{"formula": "NaGeTe2", "sg": "P2/m", "xc": "r2SCAN meta-GGA", "shear modulus [GPa]": 11, "Young's modulus [GPa]": 26}
{"formula": "Pb3Cu4Ge", "sg": "I4/mmm", "xc": "r2SCAN meta-GGA", "shear modulus [GPa]": 18, "Young's modulus [GPa]": 49}
{"formula": "CrVB2O6", "sg": "R-3", "xc": "r2SCAN+U", "shear modulus [GPa]": 111, "Young's modulus [GPa]": 283}
{"formula": "AlBeLiO3", "sg": "R3m", "xc": "r2SCAN meta-GGA", "shear modulus [GPa]": 130, "Young's modulus [GPa]": 311}